First-principles data

SnPbCa2O6, thin film exposing the (010) face, about 12 Å thick (on the ordered crystal's own axes), with S for the outermost O by PBEsol => electron affinity (EA) 5.61 eV
thortveitite-type Sc2Ge2O7 (C2/m), (110) surface, 15.4 Å film by PBEsol => electron affinity (EA) 3.29 eV
Hf3PtS8, neutral Hf vacancy (site 1 of 2) in a sheet, 36-atom cell by HISS => electron affinity (EA) 4.60 eV
MgVO3 (Cmcm), (110) surface, 9.3 Å film by N12-SX => electron affinity (EA) 2.15 eV
monoclinic ZrTl2Se3 (010) (P21/m), 4.0 Å film by HSE06 => electron affinity (EA) 3.35 eV
Tl5BiTe4, (110) film, about 9 Å thick (on the ordered crystal's own axes), with Ag for the outermost Tl by r²SCAN => electron affinity (EA) 3.78 eV
full-Heusler AuBa2Sb (110), 11.5 Å film by HISS => electron affinity (EA) 2.43 eV
BiIn2Sb3Te9 (Cm), sheet, 1 layer by r2SCAN+D3(BJ) => electron affinity (EA) 4.77 eV
orthorhombic ordered HgSe0.5Te0.5 (110) (Pmn21), 12.0 Å film by mBEEF (remark: doubtful: the cells may differ in a second way, such as a distortion that only some of them made, so their differences needn't come from the stated change) => electron affinity (EA) 4.43 eV
monoclinic SnCdK2S4 (100) (C2), 7.1 Å film by mBEEF => electron affinity (EA) 3.59 eV
monoclinic Zn2Ca3As4 (010) (C2/m), 4.1 Å film by PBEsol => electron affinity (EA) 3.03 eV
NaSrBi (P-62m), (10-10) surface, 14.4 Å film by PBEsol+D3(BJ) => electron affinity (EA) 2.73 eV
PbB2Se4 (I422), (100) surface, 7.4 Å film by HSE06 => electron affinity (EA) 3.73 eV
SrPo (Fm-3m), (110) surface, 11.9 Å film by r²SCAN => electron affinity (EA) 2.61 eV
RbAgHgSe2 (C2/m), (010) surface, 6.6 Å film by HSE06 => electron affinity (EA) 2.88 eV
orthorhombic Au2SrSiSe4 (010) (I222), 19.3 Å film by PBEsol => electron affinity (EA) 4.10 eV
monoclinic In3PSb2 (010) (Cm), 6.7 Å film by PBEsol => electron affinity (EA) 4.50 eV
rhombohedral Sn2HfSe6 (R-3), two-dimensional (2D) nanosheet, 1 layer by r²SCAN => electron affinity (EA) 5.68 eV
trigonal Al2GaBP4 (11-20) (P3m1), 7.4 Å film by HSE06 => electron affinity (EA) 3.67 eV
K4CdBi2 (R-3m), (11-20) surface, 6.1 Å film by LDA => electron affinity (EA) 2.33 eV
monoclinic ZnMg2N2 (100) (C2/m), 9.3 Å film by HISS => electron affinity (EA) 3.06 eV
CaMg2PBi (P3m1), (11-20) surface, 6.7 Å film by AM05 => electron affinity (EA) 3.32 eV
Bi5SbSe3Te6 (Cm), sheet, 1 layer by HSE12 (remark: doubtful) => electron affinity (EA) 4.55 eV
tetragonal AlInCu2Te4 (100) (I-42m), 6.1 Å film by HISS => electron affinity (EA) 3.55 eV